DFT results

Task: estimate the DFT-r2SCAN result for a (0 1 -1) slab of copper gold silicide Cu11Au7Si2 in No. 1.
Answer: surface energy 1.25 J/m2

In the lab, MgAl2O4 (spinel, Fd-3m) shows a mean surface energy of 1.8 J/m² (surface enthalpy, average over faces, derived indirectly, oxide melt solution calorimetry).
Task: estimate the DFT-r2SCAN result for magnesium aluminum oxide spinel (1 0 0) in No. 227 (remark: may be polar).
Answer: surface energy 2.49 J/m2

Q: What does DFT-r2SCAN give for the (01-12) surface of In2(CN2)3 in R-3c?
A: The surface energy is 0.49 J/m2.

Q: What does DFT-r2SCAN give for a (1 1 1) slab of magnesium nickel indium nitride MgNi8In3N2 in No. 10 (nonmagnetic calculation)?
A: The surface energy is 1.36 J/m2.

Task: estimate the RPBE result for intermetallic Ga2SnBi2 (0 0 1) in No. 139 (differently terminated).
Answer: surface energy 0.19 J/m2

Q: What does DFT-r2SCAN give for the (201) surface of NaSr15Ir8Ta8O48 in P1?
A: The surface energy is 1.56 J/m2.

Task: estimate the DFT-r2SCAN result for the (112) surface of WNiBe in Imma (no spin).
Answer: surface energy 3.27 J/m2

Q: What does DFT-r2SCAN give for Zr2HfCaC2N2 (01-15) in No. 160?
A: The surface energy is 1.78 J/m2.

Q: What does DFT-r2SCAN give for AgCaPO4 (1 1 1) in No. 63?
A: The surface energy is 0.71 J/m2.

Task: estimate the DFT-PBEsol result for NiAs-type SnPt (11-20) in No. 194.
Answer: surface energy 1.24 J/m2

Measurements on SiC (phase not stated) find a mean surface energy of 2.8 J/m² (ceramic).
Task: estimate the r²SCAN+rVV10 result for 2H-carborundum (21-30) in No. 186.
Answer: surface energy 3.07 J/m2

Task: estimate the DFT-r2SCAN result for the (31-42) surface of LaCd12Zn3NTe15 in R3m.
Answer: surface energy 0.41 J/m2

Task: estimate the r²SCAN+rVV10 result for intermetallic LiRh4In5 (1 2 1) in No. 83.
Answer: surface energy 1.33 J/m2

Task: estimate the DFT-r2SCAN result for the (101) surface of eta-Ta2N3 in Pnma.
Answer: surface energy 1.85 J/m2

Q: What does DFT-r2SCAN give for a (1 2 0) slab of lead hafnium oxide PbHfO4 in No. 13?
A: The surface energy is 1.25 J/m2.

Q: What does r²SCAN+U+rVV10 give for the (11-20) surface of Ni(NO3)2 in R-3?
A: The surface energy is 0.57 J/m2.

Task: estimate the DFT-r2SCAN result for a (1 1 0) slab of barium rhenium oxide BaReO3 in No. 221.
Answer: surface energy 1.41 J/m2

Task: estimate the r²SCAN+rVV10 result for a (1 1 -1) slab of yttrium tantalum oxide Y5Ta2O12 in No. 12.
Answer: surface energy 1.39 J/m2

Q: What does DFT-r2SCAN give for Cu4La4O4SeS3 (1 1 2) in No. 99?
A: The surface energy is 0.65 J/m2.

Task: estimate the DFT-r2SCAN result for the (11-29) surface of Mg3ZrSn4I18 in P3.
Answer: surface energy 0.09 J/m2

Task: estimate the r²SCAN+rVV10 result for a (1 1 1) slab of palladium indium iodide PdIn2I8 in No. 12.
Answer: surface energy 0.18 J/m2

Q: What does DFT-r2SCAN give for a (0 0 1) slab of cesium barium strontium germanide CsBaSr2Ge4 in No. 59?
A: The surface energy is 0.07 J/m2.

Q: What does DFT-r2SCAN give for a (0 0 1) slab of lithium niobium vanadium oxide Li3Nb2VO6 in No. 63 (remark: may be polar)?
A: The surface energy is 2.34 J/m2.

Task: estimate the DFT-r2SCAN result for intermetallic MoIr5Pt3 (1 1 2) in No. 44.
Answer: surface energy 2.73 J/m2